[r2SCAN+SOC] K4Zn4As2BiSb (I4mm): volume = 27.0 Å^3/atom